First-principles data

Crystal	Functional	Calculated density [g/cm³]	Decomposition energy (negative if stable) [meV atom⁻¹]	Cohesive energy of the solid [eV atom⁻¹]	experimental value
defect chalcopyrite cadmium aluminum selenide	r2SCAN	4.39	-24	3.60	density = 4.54 g/cm³ (tetragonal, chalcopyrite type, calculated from X-ray cell)